First-principles data

formula; case; theory; result
the product complex of the gas-phase reaction Ti(N(CH3)2)4 + C6H5OH → Ti(OC6H5)(N(CH3)2)3 + HN(CH3)2; "singlet; second reactant: a molecular model of a phenolic hydroxyl; surface modeled: an oxidised carbon mask, or a resist"; ωB97X-D3(BJ); "Ti-N distance (bond that the reaction breaks) 2.41 Å; Ti-N Mayer bond order (bond that the reaction breaks) 0.29; H-O distance (bond that the reaction breaks) 2.70 Å; H-O Mayer bond order (bond that the reaction breaks) 0.00; Ti-O distance (bond that the reaction forms) 1.89 Å; Ti-O Mayer bond order (bond that the reaction forms) 0.81"
transition state of the gas-phase ligand exchange Ti(N(CH3)2)4 + Al(CH3)3 → Ti(N(CH3)2)3(CH3) + Al(N(CH3)2)(CH3)2; on the singlet potential energy surface; ωB97X-D3(BJ); "Ti-N distance (breaking bond) 3.59 Å; Ti-N Mayer bond order (breaking bond) 0.00; Al-C distance (breaking bond) 2.47 Å; Al-C Mayer bond order (breaking bond) 0.22; Ti-C distance (forming bond) 2.18 Å; Ti-C Mayer bond order (forming bond) 0.91"